Calculated properties

* the reaction Co(Me-amd)* + H* → Co* + HMe-amd* on Al/Co-terminated CoAl(110), HMe-amd: N,N'-dimethylacetamidine, Me-amd: N,N'-dimethylacetamidinate: harmonic transition-state theory on r2SCAN+rVV10//rev-vdW-DF2 (remark: the same calculation in rev-vdW-DF2 missed its lab check on barriers; the energy of spin polarization is rev-vdW-DF2's; the program warned about an electronic state; may be too high, as its change with spin is borrowed; the slab's lower magnetic state isn't used) log10 of the forward rate constant in site⁻¹ s⁻¹ at 200 °C and unit coverages -5.0, log10 of the forward rate constant in site⁻¹ s⁻¹ at 300 °C and unit coverages -1.7, log10 of the forward rate constant in site⁻¹ s⁻¹ at 400 °C and unit coverages 0.6, log10 of the reverse rate constant in s⁻¹ at 300 °C, per site at unit coverages 5.1
* the reaction BC* → B* + C* on Al-terminated γ-TiAl(110): harmonic transition-state theory on r2SCAN+rVV10//rev-vdW-DF2 (remark: the same calculation in rev-vdW-DF2 missed its lab check on barriers; the slab's lower magnetic state isn't used) base-10 logarithm of the forward reaction rate constant in s⁻¹ at 200 °C -0.1, base-10 logarithm of the forward reaction rate constant in s⁻¹ at 300 °C 2.2, base-10 logarithm of the forward reaction rate constant in s⁻¹ at 400 °C 3.9, log10 of the reverse rate constant in s⁻¹ at 300 °C, per site at unit coverages 6.1
* the reaction Ru(cymene)(chd)* + O* → Ru(cyclo[CH2CHCHCHCHCH])(cymene)* + OH* on Ru(10-11), chd: 1,3-cyclohexadiene, cymene: p-cymene: harmonic transition-state theory on optB88-vdW//rev-vdW-DF2 (remark: the same calculation in rev-vdW-DF2 missed its lab check on barriers) log10 of the forward rate constant in site⁻¹ s⁻¹ at 200 °C and unit coverages -4.6, log10 of the forward rate constant in site⁻¹ s⁻¹ at 300 °C and unit coverages -1.5, log10 of the forward rate constant in site⁻¹ s⁻¹ at 400 °C and unit coverages 0.7, log10 of the reverse rate constant in s⁻¹ at 300 °C, per site at unit coverages -25.0
* the reaction CH3CH(CH3)NCHCNC(CH3)CH3* → CH3CH(CH3)NCHCNC(CH2)CH3* + H* on Si-terminated NiSi2(111): harmonic transition-state theory on RPBE//rev-vdW-DF2 base-10 logarithm of the forward reaction rate constant in s⁻¹ at 200 °C 6.8, base-10 logarithm of the forward reaction rate constant in s⁻¹ at 300 °C 8.0, base-10 logarithm of the forward reaction rate constant in s⁻¹ at 400 °C 8.9, log10 of the reverse rate constant in s⁻¹ at 300 °C, per site at unit coverages 5.7
* loss of one Cl atom from adsorbed RuCl2(CO) to the surface, forming RuCl(CO)* and Cl*, on Al-terminated RuAl(100): harmonic transition-state theory on optB88-vdW//rev-vdW-DF2 (remark: the same calculation in rev-vdW-DF2 missed its lab check on barriers) base-10 logarithm of the forward reaction rate constant in s⁻¹ at 200 °C 11.4, base-10 logarithm of the forward reaction rate constant in s⁻¹ at 300 °C 11.6, base-10 logarithm of the forward reaction rate constant in s⁻¹ at 400 °C 11.8, log10 of the reverse rate constant in s⁻¹ at 300 °C, per site at unit coverages 8.6
* loss of one H atom from adsorbed SiH2I2 to the surface, forming SiHI2* and H*, on Si-terminated CoSi2(111): harmonic transition-state theory on RPBE//rev-vdW-DF2 (remark: the saddle is mainly another motion than the bond's breaking; the reactant is unbound in this method, so this means little) base-10 logarithm of the forward reaction rate constant in s⁻¹ at 200 °C 9.9, base-10 logarithm of the forward reaction rate constant in s⁻¹ at 300 °C 10.3, base-10 logarithm of the forward reaction rate constant in s⁻¹ at 400 °C 10.6
* surface step CH3NCH2* + O* → CH3NCH* + OH* on the (111) face of molybdenum: harmonic transition-state theory on optB88-vdW//rev-vdW-DF2 (remark: the same calculation in rev-vdW-DF2 missed its lab check on barriers) log10 of the forward rate constant in site⁻¹ s⁻¹ at 200 °C and unit coverages 3.1, log10 of the forward rate constant in site⁻¹ s⁻¹ at 300 °C and unit coverages 4.8, log10 of the forward rate constant in site⁻¹ s⁻¹ at 400 °C and unit coverages 6.1, log10 of the reverse rate constant in s⁻¹ at 300 °C, per site at unit coverages 8.5
* reaction Ir(chd)* + O* → Ir* + cyclo[CH(O)CHCH2CH2CHCH]* on Ir(111), chd: 1,3-cyclohexadiene: harmonic transition-state theory on optB88-vdW//rev-vdW-DF2 (remark: the same calculation in rev-vdW-DF2 missed its lab check on barriers; the saddle is only one stage's, and another may be higher; a much lower path may exist; DFT didn't follow the whole path) log10 of the forward rate constant in site⁻¹ s⁻¹ at 200 °C and unit coverages -11.1, log10 of the forward rate constant in site⁻¹ s⁻¹ at 300 °C and unit coverages -7.2, log10 of the forward rate constant in site⁻¹ s⁻¹ at 400 °C and unit coverages -4.4, log10 of the reverse rate constant in s⁻¹ at 300 °C, per site at unit coverages 4.1
* *SiClOH → *OH + *SiCl on the Si-terminated (112) facet of tetragonal-phase MoSi2: harmonic transition-state theory on r2SCAN+rVV10//rev-vdW-DF2 (remark: the same calculation in rev-vdW-DF2 missed its lab check on barriers; the surface itself rearranges) base-10 logarithm of the forward reaction rate constant in s⁻¹ at 200 °C 7.3, base-10 logarithm of the forward reaction rate constant in s⁻¹ at 300 °C 8.2, base-10 logarithm of the forward reaction rate constant in s⁻¹ at 400 °C 8.8, log10 of the reverse rate constant in s⁻¹ at 300 °C, per site at unit coverages 6.1
* *Al(CH3CH(CH2)CH3)3Cl → *Al(CH3CH(CH2)CH3)3 + *Cl on NiAl(110) (Al/Ni termination): harmonic transition-state theory on r2SCAN+rVV10//rev-vdW-DF2 (remark: the same calculation in rev-vdW-DF2 missed its lab check on barriers) base-10 logarithm of the forward reaction rate constant in s⁻¹ at 200 °C 8.0, base-10 logarithm of the forward reaction rate constant in s⁻¹ at 300 °C 9.0, base-10 logarithm of the forward reaction rate constant in s⁻¹ at 400 °C 9.7, log10 of the reverse rate constant in s⁻¹ at 300 °C, per site at unit coverages 6.5
* BC* → B* + C* on Al3Ti(110) (Al-terminated): harmonic transition-state theory on r2SCAN+rVV10//rev-vdW-DF2 (remark: the same calculation in rev-vdW-DF2 missed its lab check on barriers; the saddle has no imaginary mode on a rigid slab; the surface itself rearranges) base-10 logarithm of the forward reaction rate constant in s⁻¹ at 200 °C -10.4, base-10 logarithm of the forward reaction rate constant in s⁻¹ at 300 °C -6.3, base-10 logarithm of the forward reaction rate constant in s⁻¹ at 400 °C -3.4
* the reaction cyclo[CH(SiCl3)CHCHCHCH]* → cyclo[CH(SiCl2)CHCHCHCH]* + Cl* on Si-terminated C49-TiSi2(021) (axes a < c < b): harmonic transition-state theory on optB88-vdW//rev-vdW-DF2 (remark: the same calculation in rev-vdW-DF2 missed its lab check on barriers; DFT didn't follow the whole path) base-10 logarithm of the forward reaction rate constant in s⁻¹ at 200 °C 2.7, base-10 logarithm of the forward reaction rate constant in s⁻¹ at 300 °C 4.1, base-10 logarithm of the forward reaction rate constant in s⁻¹ at 400 °C 5.1, log10 of the reverse rate constant in s⁻¹ at 300 °C, per site at unit coverages -2.1, log10 of the reaction probability per gas-surface collision at 300 °C -4.5
* *SiHI2 → *SiI2 + *H on the Ni/Si-terminated NiSi(111) facet: harmonic transition-state theory on optB88-vdW//rev-vdW-DF2 (remark: the same calculation in rev-vdW-DF2 missed its lab check on barriers; the surface itself rearranges; no saddle, as the path falls straight to the products) base-10 logarithm of the forward reaction rate constant in s⁻¹ at 200 °C 9.3, base-10 logarithm of the forward reaction rate constant in s⁻¹ at 300 °C 9.9, base-10 logarithm of the forward reaction rate constant in s⁻¹ at 400 °C 10.4
* the reaction AlClF2* → AlF2* + Cl* on Al-terminated Al3Ta(110): harmonic transition-state theory on optB88-vdW//rev-vdW-DF2 (remark: the same calculation in rev-vdW-DF2 missed its lab check on barriers) base-10 logarithm of the forward reaction rate constant in s⁻¹ at 200 °C 5.0, base-10 logarithm of the forward reaction rate constant in s⁻¹ at 300 °C 6.4, base-10 logarithm of the forward reaction rate constant in s⁻¹ at 400 °C 7.4, log10 of the reverse rate constant in s⁻¹ at 300 °C, per site at unit coverages 12.0, log10 of the reaction probability per gas-surface collision at 300 °C 0.0
* reaction Ta(N(CH3)2)3N* → Ta(N(CH3)2)2N* + N(CH3)2* on N-terminated ε-TaN(10-11): harmonic transition-state theory on r2SCAN+rVV10//rev-vdW-DF2 (remark: the same calculation in rev-vdW-DF2 missed its lab check on barriers) base-10 logarithm of the forward reaction rate constant in s⁻¹ at 200 °C 8.3, base-10 logarithm of the forward reaction rate constant in s⁻¹ at 300 °C 8.9, base-10 logarithm of the forward reaction rate constant in s⁻¹ at 400 °C 9.4, log10 of the reverse rate constant in s⁻¹ at 300 °C, per site at unit coverages -0.4
* the reaction SiClN(C(CH3)(NCH3))(CH3)* → Me-amd* + SiCl* on Ru/Si-terminated CsCl-type RuSi(110), Me-amd: N,N'-dimethylacetamidinate: harmonic transition-state theory on optB88-vdW//rev-vdW-DF2 (remark: the same calculation in rev-vdW-DF2 missed its lab check on barriers) base-10 logarithm of the forward reaction rate constant in s⁻¹ at 200 °C 7.0, base-10 logarithm of the forward reaction rate constant in s⁻¹ at 300 °C 8.0, base-10 logarithm of the forward reaction rate constant in s⁻¹ at 400 °C 8.7, log10 of the reverse rate constant in s⁻¹ at 300 °C, per site at unit coverages 11.6
* reaction of adsorbed Ti(NH2)Cl4 to give adsorbed Ti(HCl)(NH)Cl3 on a slab of TiN(100) terminated by N/Ti: harmonic transition-state theory on optB88-vdW//rev-vdW-DF2 (remark: the same calculation in rev-vdW-DF2 missed its lab check on barriers) base-10 logarithm of the forward reaction rate constant in s⁻¹ at 200 °C 0.5, base-10 logarithm of the forward reaction rate constant in s⁻¹ at 300 °C 2.9, base-10 logarithm of the forward reaction rate constant in s⁻¹ at 400 °C 4.6, log₁₀ of the backward rate constant k_b (s⁻¹) at 300 °C 11.7
* the reaction WO(OH)* → WO* + OH* on W(110): harmonic transition-state theory on r2SCAN+rVV10//rev-vdW-DF2 (remark: the same calculation in rev-vdW-DF2 missed its lab check on barriers) base-10 logarithm of the forward reaction rate constant in s⁻¹ at 200 °C 0.2, base-10 logarithm of the forward reaction rate constant in s⁻¹ at 300 °C 2.4, base-10 logarithm of the forward reaction rate constant in s⁻¹ at 400 °C 3.9, log10 of the reverse rate constant in s⁻¹ at 300 °C, per site at unit coverages 9.1
* conversion of PtCl2* + H* into PtCl* + HCl* on the Si-terminated PtSi(011) slab (bulk cell with b < a < c): harmonic transition-state theory on r2SCAN+rVV10//rev-vdW-DF2 (remark: the same calculation in rev-vdW-DF2 missed its lab check on barriers; the saddle is only one stage's, and another may be higher; DFT didn't follow the whole path) log10 of the forward rate constant in site⁻¹ s⁻¹ at 200 °C and unit coverages -5.0, log10 of the forward rate constant in site⁻¹ s⁻¹ at 300 °C and unit coverages -1.7, log10 of the forward rate constant in site⁻¹ s⁻¹ at 400 °C and unit coverages 0.6, log10 of the reverse rate constant in s⁻¹ at 300 °C, per site at unit coverages 11.2
* WO2I(a) → WOI(a) + O(a) on the Si-terminated (112) face of the tetragonal polymorph of WSi2: harmonic transition-state theory on RPBE//rev-vdW-DF2 (remark: the saddle has no imaginary mode on a rigid slab) base-10 logarithm of the forward reaction rate constant in s⁻¹ at 200 °C -1.0, base-10 logarithm of the forward reaction rate constant in s⁻¹ at 300 °C 1.4, base-10 logarithm of the forward reaction rate constant in s⁻¹ at 400 °C 3.1
* the reaction N2* → 2 N* on Rh(111) precovered with 7.0 Cl per nm², 1.01 nm² cell: harmonic transition-state theory on r2SCAN+rVV10//rev-vdW-DF2 (remark: the same calculation in rev-vdW-DF2 missed its lab check on clean surfaces' barriers; the layer rearranges into a higher form than its reference, and a lower one may exist; the slab's lower magnetic state isn't used) base-10 logarithm of the forward reaction rate constant in s⁻¹ at 200 °C -25.6, base-10 logarithm of the forward reaction rate constant in s⁻¹ at 300 °C -19.6, base-10 logarithm of the forward reaction rate constant in s⁻¹ at 400 °C -15.3, log10 of the reverse rate constant in s⁻¹ at 300 °C, per site at unit coverages -6.9, decadic logarithm of the reactive sticking coefficient at 300 °C in the absence of blocking by the layer -31.8
* splitting of chemisorbed CH3CNCH2 into adsorbed CH2CNCH2 and a hydrogen adatom on Al-terminated θ-CuAl2(001): harmonic transition-state theory on RPBE//rev-vdW-DF2 base-10 logarithm of the forward reaction rate constant in s⁻¹ at 200 °C 0.4, base-10 logarithm of the forward reaction rate constant in s⁻¹ at 300 °C 2.5, base-10 logarithm of the forward reaction rate constant in s⁻¹ at 400 °C 4.0
* SiF* → F* + Si* on the Si-terminated (110) surface of Mo5Si3: harmonic transition-state theory on RPBE//rev-vdW-DF2 (remark: the saddle has no imaginary mode on a rigid slab) base-10 logarithm of the forward reaction rate constant in s⁻¹ at 200 °C -1.0, base-10 logarithm of the forward reaction rate constant in s⁻¹ at 300 °C 1.4, base-10 logarithm of the forward reaction rate constant in s⁻¹ at 400 °C 3.0, log10 of the reverse rate constant in s⁻¹ at 300 °C, per site at unit coverages 5.4
* decomposition of adsorbed IrH(PF3)3 to adsorbed IrH(PF3)2 and adsorbed PF3 on Al/Ir-terminated IrAl(110): harmonic transition-state theory on rev-vdW-DF2 (remark: this method missed its lab check on barriers; the barrier may be too low, as DFT didn't follow the whole path) base-10 logarithm of the forward reaction rate constant in s⁻¹ at 200 °C 4.9, base-10 logarithm of the forward reaction rate constant in s⁻¹ at 300 °C 6.4, base-10 logarithm of the forward reaction rate constant in s⁻¹ at 400 °C 7.5, log10 of the reverse rate constant in s⁻¹ at 300 °C, per site at unit coverages -0.8